First-principles data

RPBE on rescaled r2SCAN geometries run on Nb [Im3̄m], freestanding [110]-oriented nanowire, 1.54 nm in diameter,, 48 atoms/cell (remark: functionals differ widely on its moments; its moments gain little, and may vanish with more k-points) finished: density of states at the Fermi level = 1.48 states/(eV atom)
GGA-PBEsol run on PbTiO₃ perovskite, (110)-oriented film under 0% biaxial strain, space group P1, pseudocubic setting with a ≤ b (remark: the same calculation in PBEsol on the r2SCAN+rVV10 structure missed its lab check) finished: optical permittivity along a = 7.53, optical permittivity along b = 6.99, optical permittivity along c = 7.27
LDA run on zinc blende GaN with Zn on 16.7% of the cation sites and Ge on 16.7% of the cation sites, stress-free, one quasi-random Ga32Zn8Ge8N48 cell (remark: not checked against measurements) finished: lattice constant a = 4.459 Å
HSE run on Si-for-C substitution in the near-interface region of the SiO₂/4H-SiC(112̄0) stack, in 4H-SiC, 2.0 Å from interface 1, site coordinated by 4 Si (remark: one site in one model; includes a wider rearrangement of the stack; this method missed its lab check) finished: transition level above valence band of 4H-SiC (+2/+1) = 0.73 eV, transition level below conduction band of 4H-SiC (+2/+1) = 2.40 eV, transition level above valence band of amorphous SiO2 (+2/+1) = 3.13 eV, transition level below conduction band of amorphous SiO2 (+2/+1) = 4.34 eV, transition level above valence band of 4H-SiC (+1/0) = 0.73 eV, transition level below conduction band of 4H-SiC (+1/0) = 2.40 eV
harmonic transition-state theory on optB88-vdW//rev-vdW-DF2 run on reaction SiH3N(CH3)2* → N(CH3)2* + SiH3* on Ni/Si-terminated NiSi(111) precovered with 3.5 N(CH3)2 per nm², in-plane cell area 1.16 nm² (remark: the same calculation in rev-vdW-DF2 missed its lab check on clean surfaces' barriers; an adsorbed state may be short-lived; the barrier may be far too high, as the path may not begin at the reactant's lowest pose; the layer rearranges into a higher form than its reference, and a lower one may exist; getting through the layer probably has a higher barrier; may be too fast, as any rise to the separated fragments isn't counted) finished: log10 of the forward rate constant in s⁻¹ (200 °C) = -0.6, log10 of the forward rate constant in s⁻¹ (300 °C) = 1.2, log10 of the forward rate constant in s⁻¹ (400 °C) = 2.5
optB86b-vdW run on bilayer of MoSiGeN4 (N-Si-N-Mo-N-Ge-N from the bottom) on WSi2N4 in AbBcBbA BaAcAaB stacking, stacking order: bottom → top, anions: uppercase, in-plane lattices: strained to match (remark: not checked against measurements) finished: valence band maximum relative to the vacuum above = -5.791 eV, conduction band minimum relative to the vacuum above = -4.475 eV
r2SCAN molecular dynamics run on bare TiN(100), one impact of a neutral 25 eV Kr atom, incident along the normal, on a line that passes 1.08 Å from N at the top and 1.12 Å from Ti 0.2 Å below the top, slab at 0 K (remark: not checked against measurements; one trajectory, not a mean) finished: kinetic energy of the reflected Kr = 7.94 eV, share of its energy that the reflected Kr keeps = 31.8 %, exit angle of the reflected Kr (from the normal) = 5 degrees, scattering angle of the reflected Kr (from its incident direction) = 175 degrees
HSE06 ΔSCF on r2SCAN+rVV10 geometries run on (100)-oriented Si₀.₅Ge₀.₅ with a bare surface (tilted dimers, p(2×2) superstructure), In atom (in CH3In; bonded to C, and to Si and Ge of the surface) of reacted InMe3 (split into CH3In (on Ge and Si), CH3 (on Ge) and CH3 (on Si)), at a coverage of 0.82/nm² (remark: not checked against measurements; one random arrangement of the alloy; other products may be lower) finished: core-level In 3d5/2 binding-energy shift (relative to In bonded to 3 C in gaseous InMe3) = -1.13 eV
RPBE//rev-vdW-DF2 run on Ir(CH₂CHCH₂)₃* → Ir(CH₂CHCH₂)₂(CH₂CCH₂)* + H* on Ir(211) precovered with 2.2 CH₂CHCH₂/nm², in-plane cell area 1.82 nm² (remark: the reactant is unbound in this method, so this means little) finished: activation barrier from the adsorbed reactant = 0.94 eV
r2SCAN on HSE06 geometries run on θ-Al₂O₃, substitutional magnesium on the aluminum site paired with substitutional magnesium on the aluminum site, charge +1, spin 3/2, on the Al site with 4 O at a mean 1.77 Å and the Al site with 6 O at a mean 1.93 Å, about C1 symmetry, nucleus: O with 1 Al at 1.88 Å and 2 Mg at 1.91 to 2.06 Å, with the most spin (remark: in a test radical the isotropic part was over 25% off the all-electron value) finished: isotropic ¹⁷O hyperfine coupling a = -29.5 MHz, axial ¹⁷O hyperfine coupling b (A∥ = a + 2b) = -37.9 MHz
HSE06 ΔSCF on r2SCAN+rVV10 geometries run on pristine β-Ga₂O₃(010), surface Ga atom (bonded to 3 O, and to Mo of the adsorbate; level with the adsorbate-free surface's top heavy atom) beside intact adsorbed Mo(CO)6, at a coverage of 0.73/nm² (remark: its lab check passed, but had no case like this; the surface is metastable, as it has a lower form; its calibration, in a metal, may not carry over) finished: core-level Ga 2p3/2 binding energy (from the vacuum level of the adsorbate-free surface, calibrated to one measured line) = 1123.99 eV
r2SCAN+rVV10 run on HfO₂ (polar orthorhombic Pca2₁) doped with Lu on 6.25% of the cation sublattice and charge-balanced by vacancies on 1.56% of O sites, (111) film with ε_xx = ε_yy = -2% in the film plane, one Hf₃₀Lu₂O₆₃ SQS supercell, all polar units switched together via the tetragonal phase (remark: this method missed its lab check; real films switch at far lower fields) finished: intrinsic coercive field from the path's steepest slope (forward) = 13.3 MV/cm, intrinsic coercive field from the path's steepest slope (backward) = 11.8 MV/cm
rev-vdW-DF2 run on transition state for S diffusion into the Si-terminated tetragonal WSi₂(112) surface, 1.2 sulfur atoms nm⁻², on the path linking the energetically preferred shallow (≤ 2.15 Å) and deeper (2.15–4.3 Å) subsurface positions (remark: the saddle leads to a state with a displaced host atom) finished: largest displacement of a host atom = 2.28 Å, strain energy of the host lattice = 5.38 eV
HSE06//r2SCAN+rVV10 run on Cl adsorbed on clean InP(110), coverage 1.4 nm⁻², reaction HCl(g) → Cl(surface) + 1/2 H2(g), surface area of 1.47 nm² per cell (remark: r2SCAN+rVV10 missed its lab check on metals; a rebuilt layer, which a real surface needn't reach) finished: mean reaction energy (from zero up to this coverage) = -0.58 eV
HSE run on interstitial H near the HfO₂/GaAs(110) interface, 5.4 Å into the amorphous HfO2 from interface 1, the upper (110) face of GaAs against HfO2, bonded to 1 O at charge +1, bonded to 2 Hf at charge -1 (remark: one site in one model) finished: net spin moment (charge state -1) = 0.00 μB, length of the H atom's shortest bond, to Hf (charge state -1) = 1.930 Å, intrinsic atomic orbital (IAO) charge of the H atom (charge state -1) = -0.29 e
r²SCAN run on N₂TaTi [I4₁/amd], interstitial zinc (Znᵢ) diffusion, ordered phase of the alloy finished: Bader charge of Zn (in the lowest state) = 0.86 e, magnetic moment of Zn (in the lowest state) = 0 μB, relaxation volume (in the lowest state) = 20.7 Å³, shortest Zn-N distance (in the lowest state) = 1.87 Å, shortest Zn-Ti distance (in the lowest state) = 2.26 Å, shortest Zn-Ta distance (in the lowest state) = 2.42 Å